First-principles data

Compound	System	Method	Remark	Segregation energy at the most favorable site relative to the corresponding bulk Al3Sc site, negative if segregating [eV]
L12 Al3Sc Σ5 (310)[001] symmetric tilt boundary with Zn replacing Al	number of solute atoms per unit GB area = 0.95 nm⁻²	DFT (PBEsol)	not checked against measurements	-0.25